Benchmark for ZrI4 (P2/c)

Density
- lab: 4.793 g/cm³ (monoclinic)
- calculated, PBE+D3(BJ): 4.997 g/cm³
- calculated, r2SCAN+D3(BJ): 4.809 g/cm³